Relaxed structures from a DFT study of W in place of Hf at the 180° domain wall on (100) in polar orthorhombic (Pca21) HfO2

They can include metastable forms and reference structures, such as a clean host or a free molecule. Learned potentials proposed many of the starting structures, and made any amorphous part.

The defect with the wall at one place (Hf63O128W, charge +2), relaxed in r2SCAN+rVV10:
192
Lattice="5.0433 5.0175 0 -5.0433 5.0175 0 0.0001 -0.3324 41.897" pbc="T T T"
O -1.271 3.912 0.108
O 3.772 3.912 0.108
O -3.833 6.098 0.485
O 1.21 6.098 0.485
Hf -0.21 2.428 1.156
Hf -0.21 7.445 1.156
Hf -2.691 4.745 1.492
Hf 2.353 4.745 1.492
O -1.024 5.828 2.084
O 4.02 5.828 2.084
O 1.077 3.373 2.491
O 1.077 8.39 2.491
O -1.455 3.402 2.722
O -1.455 8.42 2.723
O -3.48 5.753 3.192
O 1.563 5.753 3.192
Hf -0.2 4.748 3.772
Hf -0.2 9.766 3.772
Hf 2.332 2.385 4.102
Hf 2.332 7.403 4.102
O -0.921 1.395 4.653
O -0.921 6.413 4.653
O 1.069 3.749 5.129
O 1.069 8.767 5.129
O -1.451 3.752 5.337
O 3.592 3.752 5.337
O -3.428 6.405 5.838
O 1.615 6.405 5.838
Hf -0.196 2.379 6.385
Hf -0.196 7.396 6.385
Hf -2.714 4.718 6.715
Hf 2.329 4.718 6.715
O -0.9 5.701 7.256
O 4.144 5.701 7.256
O 1.076 3.341 7.76
O 1.076 8.358 7.76
O -1.449 3.339 7.958
O -1.449 8.357 7.958
O -3.426 5.692 8.466
O 1.617 5.692 8.466
Hf -0.189 4.695 8.995
Hf -0.189 9.712 8.995
Hf 2.328 2.361 9.327
Hf 2.328 7.379 9.327
O -0.914 1.351 9.883
O -0.913 6.369 9.883
O 1.066 3.708 10.382
O 1.066 8.726 10.383
O -1.45 3.708 10.592
O 3.594 3.708 10.593
O -3.439 6.362 11.068
O 1.604 6.362 11.068
Hf -0.194 2.32 11.609
Hf -0.194 7.337 11.61
Hf -2.727 4.684 11.939
Hf 2.316 4.685 11.94
O -0.957 5.684 12.539
O 4.086 5.684 12.539
O 1.071 3.313 12.992
O 1.071 8.33 12.993
O -1.448 3.29 13.227
O -1.447 8.308 13.229
O -3.548 5.726 13.638
O 1.495 5.726 13.638
Hf -0.167 4.64 14.222
Hf -0.167 9.658 14.223
Hf 2.322 2.312 14.551
Hf 2.321 7.329 14.551
O -1.321 5.962 15.253
O 3.722 5.962 15.253
O -3.808 3.764 15.609
O 1.236 3.763 15.606
O -1.264 3.491 15.842
O -1.264 8.51 15.845
O 1.303 1.306 16.23
O 1.302 6.324 16.23
Hf -2.351 4.951 16.83
Hf 2.69 4.952 16.831
Hf 0.128 2.626 17.16
Hf 0.129 7.645 17.162
O -1.514 1.516 17.844
O -1.512 6.534 17.843
O -3.624 3.96 18.232
O 1.419 3.959 18.224
O 3.941 3.947 18.464
O -1.102 3.95 18.455
O 0.921 1.578 18.946
O 0.923 6.599 18.944
Hf -2.346 2.564 19.442
Hf 2.695 2.562 19.442
Hf -4.875 4.926 19.78
Hf 0.167 4.934 19.773
O -1.633 5.915 20.404
O 3.415 5.918 20.409
O -3.618 3.545 20.884
O 1.425 3.556 20.859
O -1.095 3.531 21.053
O -1.092 8.552 21.082
O 0.882 0.864 21.599
O 0.872 5.892 21.604
Hf -2.349 4.896 22.056
Hf 2.689 4.898 22.062
Hf 0.172 2.567 22.369
Hf 0.173 7.591 22.411
O -1.635 1.551 23.01
O -1.641 6.578 23.003
O -3.593 3.912 23.547
O 1.434 3.897 23.484
O -1.081 3.915 23.657
O 3.955 3.907 23.728
O 0.856 1.581 24.216
O 0.89 6.571 24.24
Hf -2.325 2.505 24.684
Hf 2.677 2.521 24.676
Hf -4.838 4.885 25.027
Hf 0.165 4.854 24.966
O -1.659 5.836 25.571
O 3.397 5.814 25.625
O 1.475 3.62 26.127
O -3.624 3.445 26.2
O -1.069 3.506 26.267
O -0.984 8.451 26.389
O 0.931 0.866 26.791
O 0.821 6.033 26.877
Hf -2.299 4.9 27.299
Hf 2.783 4.851 27.368
Hf 0.204 2.556 27.661
W 0.242 7.566 27.685
O -1.474 6.624 28.131
O -1.604 1.546 28.206
O -3.631 3.822 28.618
O 1.459 3.958 28.728
O -1.094 3.922 28.871
O 4.036 3.871 28.859
O 0.802 6.65 29.342
O 0.986 1.519 29.354
Hf -2.3 2.54 29.976
Hf 2.746 2.544 29.992
Hf -4.841 4.908 30.326
Hf 0.191 4.855 30.317
O -1.627 5.849 30.768
O 3.413 5.84 30.762
O -3.579 3.515 31.279
O 1.461 3.478 31.324
O -1.051 3.499 31.471
O -1.056 8.53 31.489
O 0.894 0.838 32.005
O 0.92 5.873 31.954
Hf -2.326 4.848 32.596
Hf 2.72 4.844 32.603
Hf 0.197 2.516 32.949
Hf 0.192 7.53 32.931
O -1.629 1.535 33.385
O -1.629 6.551 33.385
O -3.593 3.883 33.921
O 1.45 3.894 33.937
O -1.074 3.873 34.104
O 3.971 3.868 34.111
O 0.898 1.514 34.617
O 0.894 6.526 34.602
Hf -2.329 2.502 35.212
Hf 2.719 2.504 35.219
Hf -4.852 4.838 35.547
Hf 0.192 4.837 35.55
O -1.625 5.821 36.022
O 3.417 5.82 36.019
O -3.597 3.454 36.542
O 1.448 3.454 36.55
O -1.071 3.471 36.743
O -1.07 8.49 36.747
O 0.917 0.807 37.214
O 0.92 5.828 37.21
Hf -2.338 4.824 37.831
Hf 2.706 4.824 37.832
Hf 0.193 2.46 38.165
Hf 0.192 7.477 38.166
O -1.578 1.47 38.667
O -1.578 6.487 38.667
O -3.598 3.821 39.16
O 1.445 3.822 39.162
O -1.085 3.84 39.386
O 3.958 3.84 39.388
O 1.019 1.382 39.778
O 1.019 6.399 39.777
Hf -2.366 2.48 40.44
Hf 2.677 2.48 40.44
Hf -4.844 4.793 40.78
Hf 0.199 4.792 40.78
O -1.214 1.127 41.376
O -1.214 6.145 41.376
O 1.267 3.305 41.773
O 1.267 8.322 41.772

The defect with the wall at one place (Hf63O128W, charge +2), relaxed in r2SCAN+rVV10:
192
Lattice="5.0433 5.0175 0 -5.0433 5.0175 0 0.0001 -0.3324 41.897" pbc="T T T"
O -1.274 3.895 0.129
O 3.768 3.894 0.13
O -3.841 6.081 0.514
O 1.202 6.08 0.515
Hf -0.188 2.433 1.114
Hf -0.187 7.451 1.113
Hf -2.668 4.758 1.443
Hf 2.375 4.757 1.445
O -1.029 5.872 2.131
O 4.017 5.867 2.126
O 1.083 3.425 2.513
O 1.083 8.445 2.509
O -1.44 3.435 2.742
O -1.438 8.454 2.75
O -3.464 5.806 3.23
O 1.577 5.807 3.227
Hf -0.195 4.822 3.724
Hf 4.849 4.823 3.727
Hf 2.335 2.453 4.063
Hf 2.329 7.474 4.056
O -0.92 1.468 4.687
O -0.915 6.48 4.702
O 1.076 3.834 5.158
O 1.073 8.847 5.152
O -1.449 3.859 5.347
O 3.595 3.847 5.363
O -3.426 6.512 5.883
O 1.617 6.51 5.883
Hf -0.198 2.487 6.333
Hf -0.192 7.501 6.352
Hf -2.718 4.812 6.671
Hf 2.328 4.816 6.679
O -0.928 5.847 7.332
O 4.141 5.829 7.28
O 1.053 3.471 7.803
O 1.058 8.502 7.785
O -1.46 3.448 7.957
O -1.463 8.503 8.003
O -3.419 5.813 8.513
O 1.621 5.822 8.508
Hf -0.192 4.825 8.962
Hf 4.839 4.88 8.954
Hf 2.299 2.508 9.303
Hf 2.296 7.531 9.287
O -0.992 1.487 9.927
O -0.807 6.618 9.938
O 1.092 3.889 10.406
O 1.005 8.856 10.419
O -1.461 3.928 10.551
O 3.628 3.791 10.661
O 1.6 1.514 11.072
O 1.47 6.591 11.149
Hf -0.208 2.524 11.617
W -0.246 7.535 11.594
Hf -2.787 4.819 11.911
Hf 2.295 4.869 11.98
O -0.826 5.999 12.402
O -0.934 0.833 12.487
O 0.979 8.418 12.891
O 1.064 3.474 13.013
O -1.48 3.585 13.149
O -1.425 8.428 13.077
O -3.4 5.78 13.656
O 1.657 5.802 13.711
Hf -0.172 4.82 14.312
Hf 4.832 4.852 14.251
Hf 2.319 2.474 14.596
Hf 2.36 7.508 14.602
O -0.892 6.541 15.035
O -0.856 1.553 15.057
O -3.964 3.874 15.555
O 1.072 3.882 15.625
O 3.583 3.882 15.724
O -1.443 3.867 15.787
O 1.638 1.522 16.278
O 1.645 6.55 16.285
Hf -0.182 2.532 16.905
Hf -0.182 7.555 16.863
Hf -2.695 4.864 17.219
Hf 2.343 4.862 17.225
O -0.872 0.815 17.665
O -0.862 5.843 17.66
O 1.087 3.49 18.231
O 1.084 8.511 18.203
O -1.435 3.51 18.398
O 3.608 3.5 18.373
O -3.392 5.863 18.9
O 1.655 5.861 18.905
Hf -0.177 4.881 19.497
Hf 4.865 4.874 19.49
Hf -2.695 2.537 19.834
Hf 2.347 2.539 19.834
O -0.865 1.567 20.293
O -0.867 6.588 20.295
O -3.95 3.929 20.83
O 1.092 3.932 20.838
O -1.433 3.914 21.017
O 3.61 3.917 21.01
O 1.641 1.567 21.521
O 1.641 6.585 21.523
Hf -0.169 2.573 22.111
Hf -0.17 7.591 22.11
Hf -2.692 4.903 22.443
Hf 2.35 4.902 22.444
O -0.882 0.881 22.929
O -0.882 5.9 22.929
O 1.091 3.541 23.454
O 1.091 8.559 23.451
O -1.427 3.557 23.655
O 3.616 3.556 23.652
O -3.416 5.919 24.12
O 1.627 5.918 24.121
Hf -0.171 4.937 24.725
Hf 4.873 4.937 24.724
Hf -2.701 2.57 25.056
Hf 2.342 2.57 25.057
O -0.93 1.581 25.585
O -0.93 6.599 25.585
O -3.947 3.951 26.058
O 1.096 3.951 26.059
O -1.424 3.965 26.296
O 3.619 3.965 26.295
O 1.51 1.525 26.684
O 1.51 6.542 26.684
Hf -0.138 2.627 27.34
Hf -0.138 7.644 27.339
Hf -2.698 4.953 27.667
Hf 2.345 4.953 27.667
O -1.307 1.305 28.299
O -1.307 6.323 28.298
O 1.256 3.497 28.673
O 1.256 8.514 28.672
O -1.244 3.766 28.914
O 3.799 3.766 28.914
O -3.726 5.962 29.274
O 1.318 5.962 29.274
Hf -2.331 2.312 29.949
Hf -2.331 7.33 29.949
Hf -4.888 4.641 30.275
Hf 0.155 4.641 30.275
O -1.498 5.736 30.892
O 3.545 5.736 30.892
O 1.437 3.295 31.288
O 1.437 8.313 31.288
O -1.083 3.317 31.531
O -1.083 8.335 31.531
O -4.093 5.687 31.984
O 0.95 5.687 31.984
Hf -2.328 4.691 32.56
Hf 2.715 4.691 32.56
Hf 0.184 2.321 32.888
Hf 0.184 7.339 32.888
O -1.607 1.34 33.462
O -1.607 6.358 33.462
O -3.606 3.706 33.922
O 1.438 3.707 33.923
O -1.08 3.711 34.144
O 3.963 3.711 34.144
O 0.91 1.352 34.634
O 0.911 6.369 34.635
Hf -2.34 2.362 35.175
Hf -2.34 7.38 35.175
Hf -4.861 4.694 35.501
Hf 0.182 4.694 35.501
O -1.609 5.71 36.072
O 3.434 5.709 36.072
O -3.602 3.35 36.556
O 1.442 3.35 36.556
O -1.085 3.349 36.776
O -1.085 8.366 36.777
O 0.911 0.697 37.245
O 0.911 5.715 37.245
Hf -2.34 4.737 37.788
Hf 2.704 4.737 37.789
Hf 0.192 2.369 38.117
Hf 0.192 7.387 38.117
O -1.574 1.369 38.723
O -1.575 6.386 38.724
O -3.608 3.74 39.17
O 1.436 3.739 39.17
O -1.089 3.765 39.41
O 3.954 3.764 39.411
O 1.014 1.326 39.818
O 1.014 6.344 39.818
Hf -2.369 2.414 40.402
Hf 2.674 2.413 40.403
Hf -4.859 4.743 40.729
Hf 0.185 4.742 40.729
O -1.216 1.092 41.434
O -1.216 6.108 41.435
O 1.269 3.29 41.788
O 1.269 8.308 41.787

The defect with the wall at one place (Hf63O128W, charge +2), relaxed in r2SCAN+rVV10:
192
Lattice="5.0433 5.0175 0 -5.0433 5.0175 0 0.0001 -0.3324 41.897" pbc="T T T"
O -1.276 3.904 0.116
O 3.767 3.903 0.117
O -3.838 6.087 0.499
O 1.206 6.087 0.499
Hf -0.21 2.419 1.143
Hf -0.21 7.437 1.143
Hf -2.69 4.736 1.478
Hf 2.353 4.736 1.478
O -1.027 5.824 2.099
O 4.017 5.824 2.099
O 1.078 3.368 2.496
O 1.078 8.386 2.496
O -1.454 3.394 2.729
O -1.454 8.411 2.729
O -3.478 5.745 3.205
O 1.565 5.745 3.205
Hf -0.199 4.745 3.756
Hf -0.199 9.762 3.756
Hf 2.333 2.381 4.086
Hf 2.333 7.399 4.086
O -0.923 1.386 4.665
O -0.923 6.404 4.665
O 1.069 3.741 5.135
O 1.069 8.758 5.135
O -1.449 3.748 5.343
O 3.594 3.748 5.343
O -3.426 6.401 5.85
O 1.617 6.401 5.85
Hf -0.194 2.372 6.37
Hf -0.194 7.389 6.37
Hf -2.714 4.711 6.699
Hf 2.329 4.711 6.7
O -0.899 5.697 7.268
O 4.145 5.697 7.268
O 1.077 3.338 7.767
O 1.077 8.355 7.768
O -1.447 3.33 7.963
O -1.447 8.348 7.964
O -3.423 5.684 8.478
O 1.62 5.684 8.478
Hf -0.187 4.691 8.979
Hf -0.188 9.709 8.979
Hf 2.328 2.357 9.313
Hf 2.328 7.375 9.312
O -0.915 1.342 9.896
O -0.912 6.362 9.896
O 1.067 3.701 10.389
O 1.066 8.718 10.392
O -1.449 3.707 10.596
O 3.595 3.705 10.6
O -3.436 6.358 11.081
O 1.608 6.361 11.083
Hf -0.193 2.314 11.594
Hf -0.192 7.333 11.596
Hf -2.729 4.675 11.925
Hf 2.318 4.678 11.926
O -0.957 5.683 12.552
O 4.091 5.681 12.557
O 1.074 3.307 12.996
O 1.071 8.325 13.008
O -1.448 3.28 13.227
O -1.443 8.304 13.238
O -3.54 5.714 13.652
O 1.504 5.715 13.655
Hf -0.167 4.636 14.204
Hf -0.165 9.66 14.216
Hf 2.329 2.306 14.534
Hf 2.32 7.328 14.541
O -1.312 5.957 15.267
O 3.732 5.965 15.276
O -3.805 3.758 15.632
O 1.239 3.754 15.604
O -1.265 3.484 15.835
O -1.258 8.505 15.865
O 1.313 1.296 16.235
O 1.304 6.322 16.253
Hf -2.345 4.946 16.814
Hf 2.688 4.946 16.825
Hf 0.124 2.613 17.123
Hf 0.133 7.648 17.172
O -1.507 1.496 17.865
O -1.504 6.524 17.855
O 1.417 3.94 18.21
O -3.607 3.957 18.272
O -1.092 3.93 18.437
O 3.944 3.923 18.514
O 0.915 1.586 18.935
O 0.944 6.583 18.972
Hf 2.675 2.541 19.441
Hf -2.322 2.53 19.45
Hf 0.154 4.904 19.722
Hf -4.847 4.935 19.785
O -1.637 5.887 20.369
O 3.419 5.865 20.422
O -3.628 3.497 20.941
O 1.473 3.668 20.87
O -1.071 3.544 21.039
O -0.987 8.49 21.168
O 0.943 0.92 21.54
O 0.836 6.081 21.635
Hf -2.303 4.933 22.067
Hf 2.778 4.886 22.14
Hf 0.197 2.591 22.427
W 0.233 7.602 22.449
O -1.468 6.656 22.907
O -1.6 1.578 22.984
O -3.642 3.852 23.373
O 1.448 3.987 23.489
O 4.025 3.908 23.634
O -1.105 3.958 23.642
O 0.988 1.546 24.115
O 0.802 6.681 24.109
Hf -2.308 2.573 24.745
Hf 2.74 2.578 24.762
Hf -4.85 4.946 25.096
Hf 0.183 4.892 25.086
O -1.632 5.885 25.539
O 3.407 5.876 25.535
O -3.587 3.553 26.044
O 1.454 3.515 26.091
O -1.058 3.533 26.239
O -1.063 8.564 26.259
O 0.911 5.908 26.726
O 0.886 0.874 26.776
Hf -2.332 4.883 27.364
Hf 2.713 4.878 27.374
Hf 0.19 2.553 27.719
Hf 0.184 7.566 27.701
O -1.641 1.574 28.15
O -1.641 6.59 28.151
O -3.599 3.918 28.692
O 1.445 3.929 28.709
O -1.078 3.912 28.867
O 3.967 3.906 28.875
O 0.882 1.552 29.394
O 0.878 6.564 29.38
Hf -2.335 2.536 29.976
Hf 2.713 2.537 29.984
Hf -4.861 4.874 30.32
Hf 0.183 4.874 30.323
O -1.648 5.842 30.778
O 3.393 5.842 30.775
O -3.605 3.483 31.317
O 1.44 3.482 31.324
O -1.078 3.495 31.491
O -1.077 8.514 31.496
O 0.881 0.823 32.015
O 0.884 5.845 32.012
Hf -2.342 4.84 32.592
Hf 2.701 4.841 32.594
Hf 0.177 2.508 32.932
Hf 0.177 7.526 32.933
O -1.645 1.525 33.403
O -1.645 6.541 33.403
O -3.606 3.876 33.941
O 1.437 3.878 33.942
O -1.088 3.864 34.121
O 3.956 3.864 34.122
O 0.879 1.509 34.63
O 0.879 6.526 34.63
Hf -2.341 2.493 35.207
Hf 2.701 2.493 35.208
Hf -4.863 4.829 35.539
Hf 0.181 4.829 35.539
O -1.636 5.814 36.037
O 3.407 5.814 36.037
O -3.607 3.449 36.556
O 1.437 3.449 36.557
O -1.082 3.461 36.757
O -1.082 8.479 36.758
O 0.907 0.797 37.228
O 0.907 5.814 37.228
Hf -2.347 4.819 37.821
Hf 2.696 4.819 37.821
Hf 0.185 2.455 38.153
Hf 0.185 7.473 38.153
O -1.582 1.459 38.684
O -1.582 6.476 38.684
O -3.604 3.81 39.168
O 1.439 3.811 39.169
O -1.092 3.833 39.398
O 3.951 3.833 39.398
O 1.012 1.377 39.793
O 1.012 6.394 39.793
Hf -2.369 2.468 40.429
Hf 2.674 2.468 40.429
Hf -4.849 4.783 40.766
Hf 0.195 4.783 40.766
O -1.22 1.116 41.392
O -1.22 6.134 41.392
O 1.262 3.298 41.779
O 1.262 8.316 41.779

The defect with the wall at one place (Hf63O128W, charge +2), relaxed in r2SCAN+rVV10:
192
Lattice="5.0433 5.0175 0 -5.0433 5.0175 0 0.0001 -0.3324 41.897" pbc="T T T"
O -1.278 3.898 0.118
O 3.765 3.898 0.118
O -3.839 6.09 0.487
O 1.205 6.09 0.487
Hf -0.194 2.438 1.145
Hf -0.194 7.455 1.145
Hf -2.678 4.763 1.474
Hf 2.365 4.763 1.474
O -1.022 5.856 2.098
O 4.022 5.856 2.098
O 1.084 3.414 2.496
O 1.084 8.431 2.496
O -1.441 3.433 2.731
O -1.441 8.451 2.731
O -3.467 5.8 3.198
O 1.576 5.8 3.198
Hf -0.193 4.805 3.755
Hf 4.85 4.805 3.755
Hf 2.339 2.439 4.085
Hf 2.339 7.457 4.085
O -0.907 1.458 4.663
O -0.907 6.476 4.663
O 1.083 3.819 5.133
O 1.082 8.836 5.133
O -1.442 3.828 5.338
O 3.601 3.827 5.338
O -3.417 6.486 5.851
O 1.626 6.486 5.851
Hf -0.182 2.469 6.367
Hf -0.182 7.486 6.367
Hf -2.701 4.8 6.698
Hf 2.343 4.8 6.698
O -0.89 5.798 7.261
O 4.154 5.798 7.261
O 1.083 3.447 7.769
O 1.083 8.465 7.769
O -1.437 3.439 7.956
O -1.436 8.458 7.957
O -3.402 5.798 8.481
O 1.642 5.798 8.482
Hf -0.18 4.822 8.974
Hf 4.863 4.822 8.974
Hf 2.339 2.481 9.312
Hf 2.339 7.498 9.311
O -0.884 1.493 9.882
O -0.882 6.511 9.882
O 1.083 3.852 10.391
O 1.083 8.868 10.391
O -1.438 3.86 10.576
O 3.605 3.858 10.58
O -3.407 6.523 11.101
O 1.636 6.524 11.104
Hf -0.179 2.492 11.586
Hf -0.179 7.508 11.585
Hf -2.709 4.823 11.919
Hf 2.335 4.825 11.922
O -0.9 0.819 12.515
O -0.905 5.839 12.515
O 1.074 3.477 13.01
O 1.073 8.494 13.012
O -1.444 3.467 13.21
O -1.44 8.493 13.218
O -3.425 5.831 13.701
O 1.616 5.832 13.705
Hf -0.187 4.86 14.201
Hf 4.861 4.859 14.202
Hf 2.327 2.498 14.534
Hf 2.317 7.518 14.532
O -0.961 1.479 15.175
O -0.942 6.51 15.179
O -3.97 3.858 15.627
O 1.078 3.862 15.617
O -1.44 3.885 15.835
O 3.607 3.883 15.871
O 1.509 1.452 16.253
O 1.512 6.473 16.288
Hf -0.163 2.518 16.802
Hf -0.16 7.539 16.841
Hf -2.718 4.857 17.133
Hf 2.334 4.857 17.151
O -1.305 1.194 17.901
O -1.317 6.216 17.888
O 1.237 3.414 18.218
O 1.256 8.437 18.259
O -1.254 3.663 18.43
O 3.784 3.657 18.515
O -3.76 5.886 18.812
O 1.307 5.877 18.889
Hf -2.327 2.202 19.442
Hf -2.386 7.228 19.443
Hf 0.099 4.535 19.701
Hf 0.154 9.578 19.773
O -1.516 5.644 20.422
O 3.523 5.613 20.478
O 1.478 3.361 20.851
O 1.416 8.214 20.895
O -1.076 3.241 21.043
O -0.985 8.204 21.188
O -4.047 5.679 21.487
O 0.894 5.809 21.638
Hf 2.781 4.617 22.14
Hf -2.294 4.661 22.053
Hf 0.202 2.289 22.422
W 0.235 7.301 22.448
O -1.444 6.374 22.928
O 3.463 6.313 23.013
O -3.649 3.574 23.336
O 1.437 3.713 23.477
O -1.111 3.7 23.642
O -1.026 8.666 23.648
O 1.011 1.269 24.097
O 0.817 6.418 24.117
Hf -2.316 2.339 24.746
Hf -2.311 7.363 24.768
Hf 0.173 4.649 25.085
Hf -4.869 4.709 25.098
O -1.627 5.658 25.546
O 3.404 5.654 25.551
O 1.445 8.353 26.034
O 1.445 3.292 26.089
O -1.073 3.309 26.243
O -1.078 8.344 26.268
O 0.897 5.69 26.728
O 0.874 0.665 26.77
Hf -2.339 4.685 27.363
Hf 2.706 4.68 27.379
Hf 0.181 2.348 27.721
Hf 0.176 7.357 27.701
O -1.652 6.393 28.156
O 3.393 6.395 28.159
O -3.611 3.727 28.686
O 1.432 3.738 28.709
O -1.085 3.724 28.869
O 3.961 3.716 28.879
O 0.88 1.368 29.396
O 0.875 6.382 29.383
Hf -2.348 2.37 29.98
Hf -2.343 7.389 29.988
Hf -4.874 4.702 30.323
Hf 0.171 4.702 30.326
O -1.655 5.681 30.781
O 3.386 5.681 30.778
O 1.431 3.328 31.328
O 1.429 8.347 31.319
O -1.092 3.341 31.495
O -1.091 8.36 31.501
O 0.866 0.677 32.016
O 0.868 5.698 32.013
Hf -2.35 4.709 32.594
Hf 2.694 4.71 32.596
Hf 0.17 2.37 32.934
Hf 0.169 7.388 32.935
O -1.657 1.398 33.407
O -1.657 6.414 33.406
O -3.618 3.756 33.941
O 1.426 3.757 33.943
O -1.094 3.744 34.123
O 3.95 3.744 34.124
O 0.876 1.395 34.633
O 0.876 6.412 34.632
Hf -2.354 2.395 35.209
Hf -2.354 7.412 35.21
Hf -4.874 4.726 35.542
Hf 0.169 4.725 35.542
O -1.641 5.722 36.039
O 3.402 5.722 36.039
O -3.614 3.363 36.559
O 1.429 3.362 36.559
O -1.095 3.375 36.761
O -1.095 8.393 36.761
O 0.894 0.718 37.23
O 0.894 5.736 37.23
Hf -2.353 4.753 37.823
Hf 2.691 4.753 37.823
Hf 0.179 2.387 38.154
Hf 0.179 7.404 38.154
O -1.591 1.395 38.692
O -1.592 6.413 38.692
O -3.617 3.761 39.166
O 1.427 3.761 39.166
O -1.098 3.779 39.399
O 3.945 3.778 39.4
O 1.009 1.336 39.793
O 1.009 6.353 39.793
Hf -2.381 2.432 40.435
Hf 2.663 2.432 40.435
Hf -4.863 4.757 40.764
Hf 0.18 4.757 40.764
O -1.217 1.105 41.404
O -1.217 6.123 41.404
O 1.264 3.295 41.778
O 1.264 8.313 41.778

The defect with the wall at one place (Hf63O128W, charge +2), relaxed in r2SCAN+rVV10:
192
Lattice="5.0433 5.0175 0 -5.0433 5.0175 0 0.0001 -0.3324 41.897" pbc="T T T"
O -1.273 3.902 0.114
O 3.77 3.902 0.115
O -3.834 6.086 0.497
O 1.209 6.086 0.497
Hf -0.207 2.418 1.141
Hf -0.207 7.435 1.141
Hf -2.686 4.734 1.477
Hf 2.357 4.734 1.477
O -1.022 5.821 2.097
O 4.022 5.821 2.097
O 1.082 3.365 2.496
O 1.082 8.382 2.496
O -1.45 3.39 2.725
O -1.45 8.408 2.725
O -3.472 5.741 3.205
O 1.571 5.741 3.205
Hf -0.195 4.741 3.754
Hf -0.195 9.758 3.754
Hf 2.339 2.378 4.085
Hf 2.339 7.395 4.085
O -0.914 1.385 4.661
O -0.914 6.403 4.661
O 1.075 3.738 5.135
O 1.075 8.755 5.134
O -1.444 3.746 5.336
O 3.6 3.746 5.337
O -3.415 6.399 5.851
O 1.629 6.399 5.851
Hf -0.187 2.369 6.366
Hf -0.187 7.386 6.366
Hf -2.706 4.706 6.697
Hf 2.337 4.706 6.697
O -0.884 5.687 7.259
O 4.159 5.687 7.259
O 1.084 3.331 7.768
O 1.084 8.349 7.768
O -1.441 3.322 7.95
O -1.441 8.34 7.951
O -3.404 5.674 8.484
O 1.64 5.674 8.484
Hf -0.179 4.686 8.971
Hf -0.179 9.704 8.972
Hf 2.341 2.353 9.31
Hf 2.341 7.371 9.309
O -0.885 1.353 9.875
O -0.884 6.371 9.874
O 1.078 3.702 10.394
O 1.078 8.718 10.393
O -1.438 3.711 10.57
O 3.605 3.709 10.573
O -3.396 6.369 11.106
O 1.647 6.369 11.107
Hf -0.182 2.322 11.582
Hf -0.182 7.338 11.581
Hf -2.708 4.662 11.919
Hf 2.336 4.661 11.921
O -0.882 5.646 12.5
O 4.164 5.645 12.501
O 1.082 3.285 13.014
O 1.081 8.304 13.01
O -1.442 3.273 13.189
O -1.44 8.297 13.2
O -3.406 5.627 13.726
O 1.635 5.625 13.726
Hf -0.182 4.642 14.193
Hf -0.178 9.658 14.194
Hf 2.335 2.314 14.532
Hf 2.329 7.328 14.525
O -0.912 1.283 15.136
O -0.9 6.313 15.134
O 1.069 3.655 15.636
O 1.066 8.662 15.628
O -1.446 3.656 15.814
O 3.596 3.649 15.857
O -3.433 6.313 16.315
O 1.624 6.314 16.333
Hf -0.19 2.262 16.798
Hf -0.184 7.269 16.828
Hf -2.728 4.626 17.125
Hf 2.323 4.628 17.159
O -0.955 5.615 17.776
O 4.083 5.64 17.81
O 1.078 3.255 18.244
O 1.077 8.293 18.241
O -1.445 3.218 18.433
O -1.435 8.259 18.518
O -3.553 5.667 18.869
O 1.467 5.701 18.909
Hf -0.155 4.572 19.426
Hf -0.15 9.619 19.446
Hf 2.362 7.293 19.724
Hf 2.309 2.241 19.762
O -1.351 5.876 20.435
O 3.62 5.826 20.488
O -3.779 3.65 20.885
O 1.326 3.749 20.873
O -1.213 3.427 21.037
O -1.105 8.403 21.192
O 1.298 1.247 21.438
O 1.169 6.316 21.604
Hf -2.281 4.929 22.033
Hf 2.764 4.875 22.139
Hf 0.179 2.61 22.433
W 0.213 7.621 22.452
O -1.519 1.513 23.035
O -1.346 6.581 22.952
O -3.667 3.878 23.331
O 1.428 3.989 23.489
O -1.126 3.959 23.642
O 3.998 3.894 23.658
O 1.015 1.526 24.089
O 0.85 6.683 24.111
Hf -2.31 2.566 24.744
Hf 2.728 2.578 24.775
Hf 0.175 4.912 25.082
Hf -4.865 4.961 25.093
O -1.623 5.899 25.556
O 3.412 5.893 25.567
O -3.593 3.57 26.026
O 1.447 3.526 26.085
O -1.062 3.543 26.242
O -1.07 8.572 26.27
O 0.91 5.917 26.726
O 0.889 0.891 26.765
Hf -2.338 4.886 27.364
Hf 2.707 4.884 27.383
Hf 0.18 2.559 27.72
Hf 0.174 7.569 27.701
O -1.642 1.577 28.161
O -1.645 6.591 28.157
O -3.608 3.919 28.686
O 1.435 3.93 28.71
O -1.088 3.916 28.871
O 3.958 3.908 28.881
O 0.877 1.552 29.392
O 0.873 6.566 29.38
Hf -2.342 2.538 29.979
Hf 2.706 2.538 29.987
Hf -4.868 4.878 30.321
Hf 0.176 4.877 30.325
O -1.653 5.845 30.782
O 3.388 5.845 30.779
O -3.612 3.487 31.316
O 1.433 3.485 31.325
O -1.084 3.497 31.494
O -1.083 8.517 31.499
O 0.877 0.827 32.015
O 0.879 5.848 32.012
Hf -2.348 4.843 32.594
Hf 2.696 4.843 32.596
Hf 0.172 2.511 32.934
Hf 0.172 7.528 32.934
O -1.649 1.526 33.404
O -1.649 6.543 33.404
O -3.61 3.877 33.942
O 1.433 3.879 33.944
O -1.092 3.866 34.122
O 3.951 3.865 34.124
O 0.876 1.51 34.631
O 0.876 6.527 34.63
Hf -2.345 2.494 35.208
Hf 2.698 2.494 35.209
Hf -4.866 4.83 35.54
Hf 0.178 4.83 35.54
O -1.639 5.815 36.038
O 3.405 5.815 36.038
O 1.434 3.45 36.558
O -3.609 3.45 36.557
O -1.084 3.462 36.758
O -1.084 8.48 36.758
O 0.906 0.797 37.228
O 0.906 5.815 37.228
Hf -2.348 4.819 37.821
Hf 2.695 4.819 37.822
Hf 0.185 2.456 38.153
Hf 0.185 7.473 38.153
O -1.582 1.459 38.684
O -1.582 6.476 38.684
O -3.604 3.81 39.169
O 1.439 3.81 39.169
O -1.092 3.833 39.397
O 3.952 3.833 39.397
O 1.013 1.376 39.792
O 1.013 6.394 39.792
Hf -2.368 2.466 40.429
Hf 2.675 2.466 40.429
Hf -4.847 4.782 40.766
Hf 0.197 4.782 40.766
O -1.218 1.115 41.392
O -1.218 6.132 41.392
O 1.265 3.297 41.779
O 1.265 8.314 41.779
